Simulation summary

At the HSE06 hybrid DFT level, near-interfacial oxygen vacancy in the Al$_{2}$O$_{3}$/Si(001) system (4.3 Å into the amorphous Al2O3 from interface 1, the upper (001) face of Si against Al2O3, at a site bonded to 3 Al, Fermi level at the VBM of Si, against O2 molecules) (remark: one site in one model; not checked against measurements) shows a formation energy (charge 0) of 6.43 eV.